Calculations on face-centered cubic elemental silver (+3% equibiaxial strain in (111), other strain components zero) with optB86b-vdW yield an average DOS within approximately ±0.2 eV of the Fermi level of 0.278 states/eV per atom, an average v_F of 13.92 10⁵ m/s, a free-carrier plasma energy averaged over all directions of 8.933 eV, an ab-plane unscreened plasma frequency of 8.896 eV, a Drude plasma frequency for light polarized along c of 9.008 eV and an orientation-averaged ρλ product of 8.770 10⁻¹⁶ Ω m². In the lab, unstrained Ag (Fm-3m) shows a plasma energy of 9.1 eV (Drude, interband term separate), a plasma energy of 9.2 eV (Drude fit with constant interband permittivity) and a plasma energy of 9 eV (approximate, Drude plasma energy). Calculations on cubic CoNi7 (space group Fm-3m) (lattice fixed to that of CoIr7) with WC yield an average DOS within approximately ±0.2 eV of the Fermi level of 2.068 states/eV per atom, a near-E_F spin polarization of -84.02 % and a largest local spin magnetic moment μ_spin of 2.013 μB. With HISS, we obtain for tetragonal MoNi6Al (space group P4/mmm) an average DOS within approximately ±0.2 eV of the Fermi level of 0.481 states/eV per atom. With HSE06, we obtain for TiVP (space group P-62m) an average DOS within approximately ±0.2 eV of the Fermi level of 0.885 states/eV per atom.